Calculated properties

A Bi substitutional on S in triclinic ordered GeSe0.25S0.75 in P-1, No. 2 (ordered alloy, Wyckoff position 2i, coordinated by 3 Ge at an average distance of 2.43 Å) was studied in HSE06 (remark: not checked against measurements), where its ZPL (e⁻ capture at q = 0) equals 1.11 eV, its Franck-Condon shift dFC for capture of an electron by a center of charge 0 equals 0.23 eV, its average vibrational quantum for electron capture by a centre of charge 0 equals 19 meV, its lower-bound estimate of the Huang–Rhys parameter S for electron trapping in charge state 0 equals 12.0, its configuration-coordinate crossing-point barrier for electron capture by the 0 charge state equals 0.84 eV and its luminescence peak if a centre of charge 0 captures an electron radiatively equals 0.88 eV.

A vanadium substitutional on In in cubic ordered In0.25Al0.75As in P-43m, No. 215 (ordered phase of the alloy) was studied in HSE06 (remark: this method missed its lab check on levels), where its zero-phonon line for hole capture in charge state -1 equals 1.51 eV, its E_rel (h⁺ capture at q = -1) equals 0.19 eV, its average vibrational quantum for hole capture by a center of charge -1 equals 31 meV, its lower bound on the HR factor for hole capture at charge -1 equals 6.0, its classical activation barrier to radiationless hole capture at a centre of charge -1 equals 2.37 eV and its emission maximum assuming radiative hole capture by a center of charge -1 equals 1.32 eV.

An interstitial N atom in cubic ordered Mg0.125Zn0.875Se in F-43m, No. 216 (ordered phase of the alloy) was studied in DD-RSH-CAM (remark: a lower state may be missing; this method missed its lab check on levels), where its zero-phonon line for hole capture in charge state -1 equals 2.15 eV, its E_rel (h⁺ capture at q = -1) equals 0.95 eV, its average vibrational quantum for hole capture by a center of charge -1 equals 31 meV, its classical activation barrier to radiationless hole capture at a centre of charge -1 equals 0.38 eV, its emission maximum assuming radiative hole capture by a center of charge -1 equals 1.20 eV and its emission FWHM at 300 K for hole capture in charge state -1 equals 0.55 eV.

Interstitial Pd in YAG (Y3Al5O12) in Ia-3d was studied in r2SCAN with HSE06 band edges (remark: a lower state may be missing), where its zero-phonon line for hole capture in charge state 0 equals 3.37 eV, its E_rel (h⁺ capture at q = 0) equals 1.25 eV, its average vibrational quantum for hole capture by a center of charge 0 equals 61 meV, its classical activation barrier to radiationless hole capture at a centre of charge 0 equals 0.89 eV and its emission FWHM at 300 K for hole capture in charge state 0 equals 0.72 eV.

Within HSE06, a Rh substitutional on Zr in ordered Hf0.5Zr0.5O2 in P-1, No. 2 (ordered phase of the alloy) is found to have a ZPL (e⁻ capture at q = 0) of 3.66 eV, a Franck-Condon shift dFC for capture of an electron by a center of charge 0 of 0.88 eV, an average vibrational quantum for electron capture by a centre of charge 0 of 68 meV, a lower-bound estimate of the Huang–Rhys parameter S for electron trapping in charge state 0 of 12.8, a configuration-coordinate crossing-point barrier for electron capture by the 0 charge state of 2.21 eV and a luminescence peak if a centre of charge 0 captures an electron radiatively of 2.78 eV.

A Li substitutional on Mg in cubic ordered Mg0.25Zn0.75Se in P-43m, No. 215 (ordered phase of the alloy) was studied in r2SCAN with HSE06 band edges + a polaron self-interaction correction (remark: this method missed its lab check on levels), where its ZPL (e⁻ capture at q = 0) equals 2.20 eV, its Franck-Condon shift dFC for capture of an electron by a center of charge 0 equals 0.44 eV, its average vibrational quantum for electron capture by a centre of charge 0 equals 25 meV, its lower-bound estimate of the Huang–Rhys parameter S for electron trapping in charge state 0 equals 17.4, its configuration-coordinate crossing-point barrier for electron capture by the 0 charge state equals 1.77 eV and its emission linewidth at 300 K for electron capture by the 0 charge state equals 0.37 eV.

Within HSE06, an Ir substitutional on Al in tetragonal ordered AlSb0.5As0.5 in P-4m2, No. 115 (ordered phase of the alloy) is found to have a ZPL (e⁻ capture at q = +1) of 1.06 eV, a Franck-Condon shift dFC for capture of an electron by a center of charge +1 of 0.18 eV, an average vibrational quantum for electron capture by a centre of charge +1 of 26 meV, a lower-bound estimate of the Huang–Rhys parameter S for electron trapping in charge state +1 of 6.9, a configuration-coordinate crossing-point barrier for electron capture by the +1 charge state of 1.09 eV and a luminescence peak if a centre of charge +1 captures an electron radiatively of 0.88 eV.

Within r2SCAN with HSE06 band edges, interstitial Pt in ScAl7N8 in Cm (an ordered alloy) (remark: a lower state may be missing; not converged with the cell's size) is found to have a ZPL (e⁻ capture at q = +1) of 3.81 eV, a Franck-Condon shift dFC for capture of an electron by a center of charge +1 of 0.83 eV, an average vibrational quantum for electron capture by a centre of charge +1 of 68 meV, a configuration-coordinate crossing-point barrier for electron capture by the +1 charge state of 2.68 eV and an emission linewidth at 300 K for electron capture by the +1 charge state of 0.60 eV.